Compound & Space group & Case & Method & Result \\
\hline
Cs2Te3 & Cmc21 & (110) surface & r2SCAN meta-GGA & specific surface energy 0.15 J m⁻² \\
Cs2HgSiTe4 & C2 & - & r2SCAN+rVV10 & atomic volume 40.4 Å3/atom \\